Computed values

Formula, Space group, Theory, Mean electron effective mass [electron masses]
Rb2LaReN4, I-4, vdW-DF3-opt2, 0.63